| formula | symmetry | system | method | remark | highest phonon wavenumber at q = 0 (without LO–TO splitting) [cm⁻¹] |
|---|---|---|---|---|---|
| Sr4CdHgAs4 | Cm | +1% biaxial strain in the (001) plane, other dimensions held | HSE06 | without LO-TO splitting | 171 |
| Mo1 Nb2 Ti1 | No. 225 | - | SevenNet-0 (machine-learned potential) | without LO-TO splitting | 144 |
| Ag1 Hf2 Zr1 | No. 123 | - | PBEsol | without LO-TO splitting | 187 |
| ordered Ga0.25Al0.75As | No. 115 | - | PBEsol | without LO-TO splitting | 385 |
| In1 Ni4 Y1 | No. 216 | - | HSE06 | without LO-TO splitting | 296 |
| B2 Cr1 Fe1 | No. 38 | - | HSE06 | doubtful; without LO-TO splitting | 711 |
| Ge1 Ti1 Y1 | No. 129 | on the lattice of YZrGe | PBEsol | without LO-TO splitting | 246 |
| Y1 Zr3 | No. 187 | - | PET-OMat-S (machine-learned potential) | without LO-TO splitting | 166 |
| F4 Nb1 Rb2 | No. 139 | - | HSE06 | doubtful: it relaxed to a cell whose proportions differ from the given one's by over 8%; without LO-TO splitting | 412 |
| Al1 C2 Hf1 | No. 123 | -1.2% uniaxial strain along [001] | HISS | without LO-TO splitting | 708 |
| Ag1 Li1 Mg1 Se3 Si1 Te1 | No. 1 | - | HSE06 | without LO-TO splitting | 425 |
| Cs1 Cu1 I2 | No. 129 | - | r2SCAN+D4 | without LO-TO splitting | 156 |